Computed values

Task: estimate the r²SCAN result for an H atom (neighbours Ga at 1.63 Å (which has 4 O), Ga at 1.78 Å (4 O); nearest O at 2.38 and 2.41 Å) at interstitial H (charge -1; as H on metal; nearest metals Ga at 1.6 Å, Ga at 1.8 Å, Ga at 2.8 Å, Ga at 2.9 Å and Ga at 3.0 Å) in glassy Ga2O3 (remark: such values missed their lab check, which had only other elements; a learned potential made the glass; usually not the lowest form at this charge).
Answer: ²H C_Q 0.069 MHz and electric field gradient asymmetry parameter 0.36

Task: estimate the r2SCAN + T-matrix and Boltzmann transport result for a Mn_i center in 3C-SiC (within the relaxation time approximation at 300 K, 1 × 10^20 defects per cm^3, each with charge +2 and 5 unpaired electrons, no scattering by free carriers) (remark: this method missed its lab check on dopants that give free carriers; the defect's scattering is probably a little low; leaves out scattering by the defect's spin or reorientation; may not be converged in the phonon mesh).
Answer: frequency up to which the spectral thermal conductivity integrates to 50% of κ_lat 2.1 THz and phonon mean free path at 50% cumulative thermal conductivity 2600 nm

Task: estimate the ωB97X-D3(BJ) result for gaseous SbCl2(OSiMe3)⁺ (doublet, cation of: dichloro(trimethylsiloxo)antimony).
Answer: shortest Sb–Cl bond length (central atom to ligand) 2.306 Å, max. central atom-ligand distance d(Sb-Cl) 2.323 Å, d(Sb–O) 1.982 Å, ∠Cl–Sb–Cl 97 deg, smallest angle subtended at antimony by its chlorine and oxygen neighbours 93 deg and widest Cl–Sb–O angle 94 deg

Task: estimate the r²SCAN result for an O atom (bonded to 4 Zn; 2.80 Å from the defect) at an O vacancy holding one H (charge -1; as H on metal; the missing O was bonded to 4 Zn; nearest metals Zn at 1.9 Å, Zn at 1.9 Å, Zn at 2.0 Å, Zn at 2.5 Å and In at 3.0 Å) in indium zinc oxide (amorphous, 1 In per 5 Zn) (remark: such values missed their lab check; a learned potential made the glass; it may ionize in a larger cell; metals trap two of the electrons, and in HSE06 such forms are almost never as stable as charge +1).
Answer: NQCC C_Q for ¹⁷O 4.29 MHz and electric field gradient asymmetry parameter 0.33

Task: estimate the harmonic transition-state theory on r2SCAN+rVV10//rev-vdW-DF2 result for the reaction Sc(Me-amd)3* → Sc(Me-amd)2* + Me-amd* on Al/Sc-terminated Al3Sc(111) precovered with 6.9 CH3 per nm² (2.03 nm² cell, Me-amd: N,N'-dimethylacetamidinate) (remark: the same calculation in rev-vdW-DF2 missed its lab check on clean surfaces' barriers; the layer rearranges into a higher form than its reference, and a lower one may exist; no saddle, and the path may rise further; may be too fast, as any rise to the separated fragments isn't counted).
Answer: log10(k1/s⁻¹), forward step, T = 200 °C -5.3, log10(k1/s⁻¹), forward step, T = 300 °C -3.0, log10(k1/s⁻¹), forward step, T = 400 °C -1.4 and log10 of the reactive sticking coefficient at 300 °C, neglecting site blocking by the layer -15.1

Task: estimate the RPBE//rev-vdW-DF2 result for the reaction CN* → C* + N* on Al/Co-terminated CoAl(110) precovered with 6.6 AlCl per nm² (A = 0.91 nm²) (remark: not checked against measurements; an adsorbed state may be short-lived).
Answer: ΔE_rxn (species adsorbed separately) 0.78 eV

Q: What does r2SCAN on HSE06 geometries give for the (F_O + Ge_Al) complex in alpha-Al2O3 (charge +1, spin 1/2, about C1 symmetry, nucleus: O with 3 Al at 1.86 to 1.96 Å and 1 Ge at 1.91 Å, 1.91 Å from the atom with the most spin) (remark: this charge is never the stable one; in a test radical the isotropic part was over 25% off the all-electron value)?
A: The ¹⁷O isotropic hyperfine coupling constant is -108 MHz and the axial component of the ¹⁷O hyperfine tensor, (A∥ − A_iso)/2 is -20.1 MHz.

Task: estimate the DD-PBE0 on HSE06 geometries result for the (Y_Hf + H_i) complex in ordered Hf0.5Zr0.5O2 [Pc, #7] (polar orthorhombic phase, Hf and Zr in alternate (001) planes, charge +1, spin 1/2, about C1 symmetry, nucleus: Zr with 7 O at 2.09 to 2.27 Å, 2.11 Å from the atom with the most spin).
Answer: quadrupolar coupling constant of ⁹¹Zr -19.8 MHz and Voronoi spin population of the atom -0.009 electrons

Task: estimate the r2SCAN+rVV10 result for Pca21-phase Hf0.5Zr0.5O2 doped with 6.25% La and 6.25% Gd (cation-site basis) and containing 3.12% compensating O vacancies (O-site basis) (zero stress, single Hf14Zr14La2Gd2O62 SQS, single domain, axis 1 ∥ long axis, axis 3 ∥ P (fluorite reference)) (remark: not checked against measurements).
Answer: piezoelectric coefficient d33 -1.9 pm/V, piezoelectric coefficient d31 0.0 pm/V, piezoelectric coefficient d32 -2.3 pm/V, piezoelectric coefficient d15 2.3 pm/V, piezoelectric coefficient d24 9.2 pm/V and clamped-film piezoelectric coefficient d33,f along c -2.73 pm/V

Q: What does ωB97M-V//ωB97X-D3(BJ) give for the gas-phase dissociation AlCl2(iPr-amd)⁻ → AlCl2 + iPr-amd⁻ (iPr-amd: N,N'-diisopropylacetamidinato) (remark: not checked against measurements; the ion is at best metastable; a dipole-bound anion wouldn't show in this basis)?
A: The 0 K dissociation energy is 3.56 eV.

Q: What does HSE06 give for the (Zr_Hf + O_i) complex in monoclinic HfO2 (charge +1, spin 1/2, about C1 symmetry, nucleus: O with 1 O at 1.37 Å, 1 Zr at 2.18 Å and 2 Hf at 2.58 to 2.78 Å, part of the defect and with the most spin) (remark: this charge is never the stable one)?
A: The ¹⁷O isotropic hyperfine coupling constant is -43.8 MHz, the axial component of the ¹⁷O hyperfine tensor, (A∥ − A_iso)/2 is -103 MHz, the Voronoi spin population of the atom is 0.554 electrons, the s contribution to the site's PAW-sphere spin magnetisation is 0.009 electrons and the Np↑ − Np↓ in the atom's PAW sphere is 0.506 electrons.

Task: estimate the B3LYP-D4/C-PCM result for the transition state in the aqueous cleavage of the Si-Si bond of SiH(SiH3)2-SiH3 (a cluster model of silicon) by water (no further explicit waters, etchant at 1 mol/L, direct path with no adduct; at this point: Si-O forms, Si-Si breaks and H transfer).
Answer: internuclear distance of the scissile Si–Si bond to the leaving group 3.120 Å, magnitude of the unstable-mode frequency 224 cm-1, length of the partially formed Si-O bond 1.832 Å and ∠(incoming group···central atom–leaving group) 73 deg

Task: estimate the r2SCAN with HSE06 band edges result for a Ba_Ga center in cubic GaP (remark: not converged with the cell's size; this method missed its lab check).
Answer: (0/+) charge transition level above the VBM 0.44 eV and donor ionization energy (0/+) 1.82 eV

Q: What does RPBE//r2SCAN+rVV10 give for the etch step (*N)3SiF + HF(g) → (*N)2SiF2 + *NH (HF breaking the Si-N back bond, with a neighbouring group of the surface as the proton's relay) on NH2/NH-terminated a-Si3N4 (4.3 NH2 nm⁻², 4.3 NH nm⁻²) (cleavage of the 1.74 Å bond of the Si initially coordinated by F at 1.61 Å and N at 1.74, 1.74 and 1.75 Å, cell area 1.16 nm²) (remark: r2SCAN+rVV10 missed its lab check on barriers; a higher saddle may lie on the way; a proton is already shared or passed in the adsorbed state; its edge-sharing tetrahedra may be unusually reactive; one patch of a glass that a learned potential made; one site of one small amorphous model; the saddle covers only a later part of the step; the surface is metastable, as it has a lower form)?
A: The activation energy Ea with respect to the adsorbed reactant state is 2.06 eV.

Task: estimate the RPBE on rescaled r2SCAN geometries result for F at a vacancy trap on the Ta sublattice of Ta2C [P-3m1, #164] (F at a site neighboring 3 Ta) (remark: not checked against measurements).
Answer: vacancy trapping energy of interstitial fluorine neglecting zero-point energy (positive when trapping is favorable) 2.91 eV and zero-point-corrected vacancy binding energy E_bind of interstitial F (ZPE from r2SCAN, positive when binding is favorable) 2.94 eV

Task: estimate the optB88-vdW//rev-vdW-DF2 result for ZrF adsorbed on the ZrAl3(110) surface, D0₂₃ structure, Al-terminated (remark: the same calculation in rev-vdW-DF2 missed its lab check).
Answer: formation energy with Zr(s), HF(g) and H2(g) as reference states -2.13 eV